formula & space group & case & method & result \\
\hline
hexagonal WN & P$\bar{6}$m2 & - & PBE & elastic Debye temperature 492.8 K \\
MnFeNi6 & P4/mmm & +0.8% biaxial strain in the (001) plane & PBE & net moment 1.23 μB per atom \\